Compound & Space group & Functional & Formation energy [eV/atom] \\
\hline
Pt$_{14}$Te$_{25}$ & P3 & r2SCAN+rVV10 & -0.40 \\
Ba$_{2}$AgTaO$_{5}$ & P4/mmm & r2SCAN & -2.69 \\